DFT results

Q: What does PBE give for Ga2InAs3 (space group Imm2) (+3% uniaxial deformation along [001])?
A: The volume is 26 Å³/atom.

Task: estimate the PBEsol result for WNbMoTaN4 (space group Pmm2) (strained +3% in shear between [100] and [010]).
Answer: density of states within about 0.2 eV of the Fermi level 0.396 states/eV per atom